{"formula": "SrMgZnGa₂", "sg": "I-4m2", "case": "+1.5% biaxial strain parallel to (110)", "xc": "rev-vdW-DF2", "cell volume per atom [Å^3/atom]": 22.4}